Mn2FeSi in Pmmm | PBEsol+SOC (remark: doubtful) | calculated Eg: 0.00 eV
AgCu2AuSn2 in I4mm | r2SCAN+SOC | electronic density of states near the Fermi level (within about 0.2 eV): 0.301 states/eV per atom